First-principles data

| compound | space group | system | theory | remark | result |
|---|---|---|---|---|---|
| NaNbSe2 | P63/mmc | - | r2SCAN | - | rms displacement along one axis at 0 K (Na) 0.067 Å; rms displacement along one axis at 0 K (Nb) 0.034 Å; rms displacement along one axis at 0 K (Se) 0.038 Å |
| Y4Ti3O12 | P-1 | electrons | HSE06 with spin–orbit coupling | The electrons are so heavy that they may hop rather than move in bands, which the calculation assumes | Seebeck coefficient at 900 K (doping 1e+18 per cm³) -782 μV/K; Seebeck coefficient at 900 K (doping 1e+19 per cm³) -583 μV/K; Seebeck coefficient at 900 K (doping 1e+20 per cm³) -384 μV/K; Seebeck coefficient at 900 K (doping 1e+21 per cm³) -184 μV/K |
| CeMnAsO | P4/nmm | at 600 K | r2SCAN | - | lattice thermal conductivity (a) 5.0 W/(m K); lattice thermal conductivity (b) 5.0 W/(m K); lattice thermal conductivity (c) 1.8 W/(m K) |
| BaCdP2O7 | P-1 | - | r2SCAN | - | highest polar longitudinal frequency 1226 cm-1 |